[PBE] RuCoSi2, (001) film, about 9 Å thick: theoretical electronic band gap = 0.00 eV
[LDA] B2NAs (space group C2/m), O at the N position, (010) biaxial strain ε_∥ = +3% (ordered-cell indexing), 25% O (remark: doubtful: the k-mesh, or the interpolation on it, may be too coarse): DOS near E_F (about ±0.4 eV) = 0.113 states/eV per atom
[PBE] BiSbSe3, sheet: CBM depth below vacuum = 5.01 eV
[LDA] Zn2MgS3 (010) (space group Cc), 17.2 Å thick film: theoretical electronic band gap = 2.56 eV
[PBE] B2 PdAl (110) (space group Pm-3m), 10.8 Å thick film: vacuum work function = 4.73 eV
[PBE] BaCl2 (barium chloride), (110) film, ~10 Å thick, outermost Ba replaced by Pb: CBM depth below vacuum = 3.22 eV
[LDA] In3Na (space group Fm-3m) (remark: doubtful): DOS near E_F (about ±0.4 eV) = 0.268 states/eV per atom
[PBE+D3(BJ)] triclinic magnesium pyroborate, Ga at the Mg position (site 2 of 2), with 12.5% gallium: net magnetic moment of the simulation cell (spin only) = 0.980 μB, largest local spin magnetic moment μ_spin = 0.696 μB
[BLYP] Ni2GeSi (space group Pmc21) (remark: doubtful: it includes the strain energy of another functional's geometry): formation enthalpy = -0.15 eV atom⁻¹
[WC] C40 tantalum disilicide: DOS near E_F (about ±0.4 eV) = 0.300 states/eV per atom
[PBE] MgZnSe2 (space group R3m): average volume per atom = 25.2 Å3/atom
[LDA] ordered PtGe0.5Si0.5 (100) (space group Pmn2_1), 3.6 Å thick film (remark: doubtful: it includes the strain energy of another functional's geometry): surface energy per unit area = 1.24 J m-2
[SevenNet-0 (machine-learned potential)] NiAs2O6 (space group P-31m): average volume per atom = 10.2 Å3/atom
[r2SCAN] PdSe (palladium(II) selenide) (space group P6_3/mmc), (11-20) facet, 3.8 Å thick film: mean distance to the closest neighbouring atom = 2.482 Å, film thickness t from the outermost nuclear positions = 2.288 Å, min. internuclear distance = 2.482 Å
[PBE+D4] ordered Cs0.5Rb0.5I (space group R-3m) (remark: doubtful: it includes the strain energy of another functional's geometry): formation enthalpy = -1.73 eV atom⁻¹
[PBEsol] TaWMo (space group I4mm), (100) surface, 6.4 Å film: DOS near E_F (about ±0.2 eV) = 0.814 states/eV per atom
[r2SCAN+D4] ordered CdTe0.25Se0.75 (space group P6_3mc) (remark: doubtful: it includes the strain energy of another functional's geometry): enthalpy of mixing ΔH_mix from the P63mc end members CdTe and CdSe = 7.080 meV/atom
[PET-MAD-S 1.6+D3(BJ) (machine-learned potential)] In2GaAs3 (space group Imm2): average volume per atom = 26.1 Å3/atom
[PBE] W3GeSi5 (space group Fmm2): unit-cell edge length a = 4.599 Å, lattice parameter b = 13.80 Å, unit-cell parameter c = 7.937 Å
[PBEsol] tetragonal tungsten disilicide (001), 3.9 Å thick film: vacuum work function = 4.56 eV [measured: WSi2 (I4/mmm): work function = 4.62 eV]
[LDA] W2NbSi6 (001) (space group C2/m), 18.1 Å thick film: vacuum work function = 4.28 eV
[MACE-MPA-0+D3(BJ) (machine-learned potential)] ordered Ge0.25Si0.75O2 (space group Cmmm), neutral Li in an interstitial position, 24-atom supercell, elemental reference states: formation energy E_f = 0.66 eV
[LDA] In2Cu2S3Se (space group C2), neutral Se on the S site (site 2 of 2), 32-atom supercell, elemental reference states: formation energy E_f = 0.45 eV
[MACE-MPA-0 (machine-learned potential)] Sn3Cu2Au (space group P-1), neutral missing Cu atom (site 1 of 3), 24-atom supercell, elemental reference states: formation energy E_f = 0.23 eV